DFT results

## boron nitride, neutral B monovacancy (V_B) in a sheet, under +1.6% of biaxial strain in its plane, 32-atom cell
PBEsol results
thickness between the outermost atoms: 0.000 Å
average outward displacement of the defect's nearest neighbors: 0.118 Å
maximum host-atom displacement: 0.118 Å

## Mg4H2O5 in P-3m1, No. 164, atomically thin sheet, 1 layer
PBE+D3(BJ) results
thickness between the outermost atoms: 11.33 Å
length of lattice vector a: 3.020 Å